First-principles data

Cl substituting for Si at the (211) twin boundary in C11b MoSi2, substituting on the most open Si site, one solute atom per 0.85 nm² by r²SCAN (remark: not checked against measurements) → impurity segregation energy with respect to a substitutional lattice site in bulk MoSi2 (negative if bound) -1.77 eV